DFT results

Calculations on MnIr<sub>2</sub>Al<sub>4</sub> [R-3m] with PBEsol+SOC yield a density of electronic states g(E) within roughly 0.2 eV on either side of the Fermi level of 0.332 states/eV per atom, a largest local magnetic moment (spin contribution) of 3.081 Bohr magnetons and a largest single-atom μ<sub>orb</sub> (magnitude) of 0.051 Bohr magnetons.

With r2SCAN, we obtain for the (010) surface plane of MgTi<sub>4</sub>N<sub>5</sub> [Immm] (thickness t = 8.4 Å) a density of electronic states g(E) within roughly 0.2 eV on either side of the Fermi level of 0.302 states/eV per atom.

Calculations on the (10-10) surface plane of beta-Nb<sub>2</sub>C [P-31m] (thickness t = 15.6 Å) with r2SCAN+SOC yield a density of electronic states g(E) within roughly 0.2 eV on either side of the Fermi level of 0.482 states/eV per atom.

Calculations on Ti<sub>5</sub>Zn<sub>2</sub>Al [I4/mmm] with r2SCAN yield a density of electronic states g(E) within roughly 0.2 eV on either side of the Fermi level of 0.983 states/eV per atom.

Calculations on a freestanding sheet of SnSi<sub>4</sub>C<sub>3</sub>Ge<sub>2</sub> [Imm2] (number of layers: 1) with r2SCAN+rVV10 yield a density of electronic states g(E) within roughly 0.2 eV on either side of the Fermi level of 0.152 states/eV per atom.

Calculations on the (010) surface of AgAuCuSn [P21/m] (9.0 Å film) with HSE06 yield a density of electronic states g(E) within roughly 0.2 eV on either side of the Fermi level of 0.265 states/eV per atom.

Calculations on NiCd<sub>3</sub> [Pm-3m] with PBEsol yield a density of electronic states g(E) within roughly 0.2 eV on either side of the Fermi level of 0.422 states/eV per atom and a mean Fermi speed of 8.438 10⁵ m/s.

With BLYP, we obtain for a thin film exposing the (11-20) face of BaAg<sub>2</sub>Al (around 11 Å in thickness, indices relative to the ordered structure's axes, outermost Ag exchanged for Cu) a density of electronic states g(E) within roughly 0.2 eV on either side of the Fermi level of 0.698 states/eV per atom.

Calculations on the (110) surface of La5Se4S [I4/mmm] (6.0 Å film) with r2SCAN yield a density of electronic states g(E) within roughly 0.2 eV on either side of the Fermi level of 0.439 states/eV per atom.

With PBEsol, we obtain for the (100) surface plane of BaAu<sub>2</sub>GaGe [P4/nmm] (thickness t = 6.9 Å) a density of electronic states g(E) within roughly 0.2 eV on either side of the Fermi level of 0.654 states/eV per atom.

Calculations on Ir<sub>3</sub>InAl<sub>2</sub> [P4/mmm] with r2SCAN+rVV10 yield a density of electronic states g(E) within roughly 0.2 eV on either side of the Fermi level of 0.275 states/eV per atom.

Calculations on the (010) surface plane of Mn<sub>2</sub>TiSe<sub>4</sub> [Cm] (thickness t = 5.2 Å) with PBEsol yield a density of electronic states g(E) within roughly 0.2 eV on either side of the Fermi level of 0.468 states/eV per atom, a degree of spin polarisation around E<sub>F</sub> of -24.16 % and a largest local magnetic moment (spin contribution) of 3.544 Bohr magnetons.

Calculations on the (11-20) surface plane of ZrNb<sub>3</sub>CN<sub>3</sub> [P3m1] (thickness t = 7.6 Å) with PBEsol yield a density of electronic states g(E) within roughly 0.2 eV on either side of the Fermi level of 0.689 states/eV per atom.

Calculations on a freestanding sheet of Ga<sub>4</sub>S<sub>3</sub>Te<sub>3</sub> [Cm] (number of layers: 1) with rVV10 yield a density of electronic states g(E) within roughly 0.2 eV on either side of the Fermi level of 0.159 states/eV per atom.

Calculations on Y5PdIn4 [P4/mmm] with HSEsol yield a density of electronic states g(E) within roughly 0.2 eV on either side of the Fermi level of 0.428 states/eV per atom.

With HSE06, we obtain for the (110) surface plane of IrCoCuAl [F-43m] (thickness t = 8.2 Å) a density of electronic states g(E) within roughly 0.2 eV on either side of the Fermi level of 0.334 states/eV per atom, a degree of spin polarisation around E<sub>F</sub> of -1.41 % and a largest local magnetic moment (spin contribution) of 2.092 Bohr magnetons.

Calculations on the (110) surface plane of ScIrCoGa [F-43m] (thickness t = 8.6 Å) with PBEsol yield a density of electronic states g(E) within roughly 0.2 eV on either side of the Fermi level of 0.710 states/eV per atom.

Calculations on the (10-10) surface of Mg3Y3CuSi2 [P-62m] (12.4 Å film) with PBEsol yield a density of electronic states g(E) within roughly 0.2 eV on either side of the Fermi level of 0.529 states/eV per atom.

With HSE06, we obtain for the (010) surface plane of CoCu<sub>3</sub> [C2/m] (thickness t = 3.7 Å) a density of electronic states g(E) within roughly 0.2 eV on either side of the Fermi level of 0.264 states/eV per atom, a degree of spin polarisation around E<sub>F</sub> of -1.39 % and a largest local magnetic moment (spin contribution) of 2.024 Bohr magnetons.

Calculations on the (100) surface plane of V<sub>5</sub>Ru<sub>2</sub> [C2/m] (thickness t = 4.6 Å) with HSE06 yield a density of electronic states g(E) within roughly 0.2 eV on either side of the Fermi level of 0.861 states/eV per atom.

Calculations on a (0001) film of Li2NiO2 (about 10 Å thick, with Na for the outermost Li) with AM05 yield a density of electronic states g(E) within roughly 0.2 eV on either side of the Fermi level of 0.539 states/eV per atom, a degree of spin polarisation around E<sub>F</sub> of 34.81 % and a largest local magnetic moment (spin contribution) of 1.376 Bohr magnetons.

Calculations on Hf2Cu2Ga [P4/mbm] with PBEsol yield a density of electronic states g(E) within roughly 0.2 eV on either side of the Fermi level of 0.552 states/eV per atom, a shear modulus (VRH average) of 60.20 GPa, a Young's modulus E in the Hill approximation of 158.5 GPa, a c<sub>11</sub> of 223.6 GPa, a c<sub>12</sub> of 77.72 GPa and a c<sub>13</sub> of 128.4 GPa.

Calculations on the (100) surface plane of HfZrZn<sub>4</sub> [Immm] (thickness t = 6.4 Å) with HISS yield a density of electronic states g(E) within roughly 0.2 eV on either side of the Fermi level of 0.705 states/eV per atom.

With LDA, we obtain for the (010) surface plane of Zr<sub>2</sub>Ti<sub>3</sub>Ge<sub>4</sub> [P2<sub>1</sub>/c] (thickness t = 6.9 Å) a density of electronic states g(E) within roughly 0.2 eV on either side of the Fermi level of 0.978 states/eV per atom.